Simulation summary

an isolated S⁰–Rh⁰ atom pair (lowest electronic state found, relative to the separate atoms) was studied in scalar-relativistic LDA (remark: not checked against measurements), where its interaction energy (1.2 Å apart) equals 32.60 eV, its interaction energy (1.3 Å apart) equals 17.85 eV, its interaction energy (1.4 Å apart) equals 8.448 eV, its interaction energy (1.5 Å apart) equals 2.546 eV, its interaction energy (1.6 Å apart) equals -1.094 eV and its interaction energy (1.8 Å apart) equals -4.693 eV.
an isolated Zr⁰–Xe⁰ atom pair (lowest electronic state found, relative to the separate atoms) was studied in scalar-relativistic CCSD(T) (remark: not checked against measurements), where its interaction energy (0.35 Å apart) equals 8396.1 eV, its interaction energy (0.4 Å apart) equals 5764.2 eV, its interaction energy (0.45 Å apart) equals 4141.0 eV, its interaction energy (0.5 Å apart) equals 3085.4 eV, its interaction energy (0.6 Å apart) equals 1788.6 eV and its interaction energy (0.7 Å apart) equals 1049.5 eV.